First-principles data

At the r2SCAN+rVV10 level, Ba2Cu2HfSe5 (C2/m, monoclinic) shows a nearest neighbours (Cu–Se) of 2.41 Å, a nearest neighbours (Hf–Se) of 2.69 Å and a nearest neighbours (Ba–Se) of 3.14 Å. At the r2SCAN level, dhcp Pr (P63/mmc) shows a nearest neighbours (Pr–Pr) of 3.71 Å. At the r2SCAN level, Ge2Mn2Y (I4/mmm, tetragonal) shows a nearest neighbours (Mn–Ge) of 2.51 Å and a nearest neighbours (Y–Ge) of 3.15 Å. At the r2SCAN level, Na5NiO2S (P4/mmm, tetragonal) shows a nearest neighbours (Ni–O) of 1.76 Å, a nearest neighbours (Na–O) of 2.25 Å and a nearest neighbours (Na–S) of 3.00 Å. At the r2SCAN+rVV10 level, LaAgMgTe3 (P21/m) shows a nearest neighbours (Ag–Te) of 2.80 Å, a nearest neighbours (Mg–Te) of 2.89 Å and a nearest neighbours (La–Te) of 3.23 Å. According to r2SCAN+rVV10, K2LaCl5 (Pnma) has a nearest neighbours (La–Cl) of 2.80 Å and a nearest neighbours (K–Cl) of 3.13 Å. According to r2SCAN, Be2La2O5 (C2/c, monoclinic) has a nearest neighbours (Be–O) of 1.60 Å and a nearest neighbours (La–O) of 2.42 Å. At the r2SCAN+rVV10 level, In4SeS5 (Pmmn) shows a nearest neighbours (In–S) of 2.47 Å and a nearest neighbours (In–Se) of 2.58 Å. According to r2SCAN+rVV10, Ba2SiTe4 (P2_1/m, monoclinic) has a nearest neighbours (Si–Te) of 2.50 Å and a nearest neighbours (Ba–Te) of 3.46 Å. According to r2SCAN, AgO6RhTe (P-31c, trigonal) has a nearest neighbours (Te–O) of 1.95 Å, a nearest neighbours (Rh–O) of 1.97 Å and a nearest neighbours (Ag–O) of 2.32 Å. According to r2SCAN, CaBi2O5 (Cmcm) has a nearest neighbours (Bi–O) of 2.12 Å and a nearest neighbours (Ca–O) of 2.28 Å. According to r2SCAN, Li6N4W (P4_2/nmc, tetragonal) has a nearest neighbours (W–N) of 1.88 Å and a nearest neighbours (Li–N) of 2.03 Å. According to r2SCAN+U, BNa2O5U (Cmcm, orthorhombic) has a nearest neighbours (B–O) of 1.36 Å, a nearest neighbours (U–O) of 1.91 Å and a nearest neighbours (Na–O) of 2.36 Å. According to r2SCAN, orthopyroxene O3SiZn has a nearest neighbours (Si–O) of 1.61 Å and a nearest neighbours (Zn–O) of 1.91 Å. According to r2SCAN, P4Ti7 (C2/m, monoclinic) has a nearest neighbours (Ti–P) of 2.41 Å. At the r2SCAN level, Cr3Pt (Pm-3n, cubic) shows a nearest neighbours (Cr–Cr) of 2.41 Å and a nearest neighbours (Cr–Pt) of 2.69 Å. According to r2SCAN, Th2B2C3 (Pnnm) has a nearest neighbours (B–C) of 1.49 Å and a nearest neighbours (Th–C) of 2.49 Å. At the r2SCAN level, rutile O2Os shows a nearest neighbours (Os–O) of 1.95 Å. At the r2SCAN level, alpha-cristobalite GaO4P shows a nearest neighbours (P–O) of 1.53 Å and a nearest neighbours (Ga–O) of 1.82 Å. According to r2SCAN, Al2AsP (P-4m2) has a nearest neighbours (Al–P) of 2.39 Å and a nearest neighbours (Al–As) of 2.44 Å. According to r2SCAN, GaLaOS2 (Pbcm, orthorhombic) has a nearest neighbours (Ga–O) of 1.89 Å, a nearest neighbours (Ga–S) of 2.21 Å and a nearest neighbours (La–O) of 2.52 Å. At the r2SCAN+rVV10 level, LiSe6Ti3 (P-3m1, trigonal) shows a nearest neighbours (Ti–Se) of 2.54 Å and a nearest neighbours (Li–Se) of 2.67 Å. According to r2SCAN+U, FeO6SbSr2 (I4/m, tetragonal) has a nearest neighbours (Sb–O) of 1.98 Å, a nearest neighbours (Fe–O) of 2.01 Å and a nearest neighbours (Sr–O) of 2.61 Å. At the r2SCAN level, F6MgZn2 (P4_2/mnm, tetragonal) shows a nearest neighbours (Mg–F) of 1.98 Å and a nearest neighbours (Zn–F) of 2.02 Å.